Computed values

Within PBEsol+SOC, a neutral P-on-Pt antisite (11-fold site) in Pt5CdP (P4/mmm) (28-atom cell, from the pure elements) (remark: doubtful: it includes the strain energy of another functional's geometry) is found to have an E_form of 0.71 eV.
Mo2FeB2 (P4/mbm) was studied in r2SCAN, where its N(E) within ~0.4 eV of EF equals 0.467 states/eV per atom, its spin polarization ratio near the Fermi energy equals 3.76 % and its maximum local spin moment equals 2.228 Bohr magnetons.
Within vdW-DF-cx, Ta₂W₃ (R-3m) is found to have a N(E) within ~0.2 eV of EF of 0.406 states/eV per atom.
Within r2SCAN, Zr3PdNi3P4 (Pm) is found to have an average volume per atom of 15.2 Å^3/atom.